First-principles data

tetragonal La8RhGe5 in No. 82, neutral Rh_La defect (9-fold site), 28-atom cell, μi = μi(pure element) by MACE-MPA-0 (machine-learned potential) => formation energy E_f 1.4 eV
tetragonal SrScAs in No. 129, neutral V_Sc defect, 48-atom cell, μi = μi(pure element) by r2SCAN+rVV10 => formation energy E_f 0.8 eV
tetragonal Sr2H2BrI in No. 99, neutral V_Sr defect (site 1 of 2), 24-atom cell, μi = μi(pure element) by PET-OMat-S+D3(BJ) (machine-learned potential) => formation energy E_f 6.7 eV
trigonal Ta2NbFe8Ga in No. 156, neutral V_Ta defect (next to 12 Fe, 1 Ga and 3 Nb), 36-atom cell, μi = μi(pure element) by PBEsol (remark: doubtful) => formation energy E_f 3.6 eV
monoclinic ordered In0.75Ga0.25Sb in No. 5, neutral V_In defect (site 2 of 2), 24-atom cell, μi = μi(pure element) by r2SCAN+SOC (remark: doubtful: it includes the strain energy of another functional's geometry) => formation energy E_f 0.7 eV
rhombohedral ordered Ga0.125Al0.875As0.5Sb0.5 in No. 146, neutral V_Al defect (site 2 of 3), 32-atom cell, μi = μi(pure element) by PBEsol => formation energy E_f 1.7 eV
orthorhombic ordered SrMg0.25Zn0.75 in No. 25, neutral Mg_Sr defect (next to 7 Zn), 32-atom cell, μi = μi(pure element) by HSE06 (remark: doubtful: it includes the strain energy of another functional's geometry) => formation energy E_f 0.5 eV
tetragonal K2AuBr4 in No. 123, neutral V_Au defect, 28-atom cell, μi = μi(pure element) by vdW-DF3-opt2 (remark: doubtful: it includes the strain energy of another functional's geometry) => formation energy E_f 0.4 eV